DFT results

dissociative attachment (e + SO → S + O⁻, gas phase); PBE0-D3(BJ)//ωB97X-D3(BJ) (remark: not checked against measurements); thermochemical threshold energy at 0 K: 4.04 eV
gas-phase DEA reaction GaOBr + e⁻ → GaBr⁻ + O; ωB97M-V//ωB97X-D3(BJ) (remark: not checked against measurements); thermochemical threshold energy at 0 K: 2.65 eV